DFT results

orthorhombic SnHfGe₂O₈ (space group Cmm2), -1.2% biaxial strain in the (010) plane by mBJ -> theoretical minimum vertical band gap 3.867 eV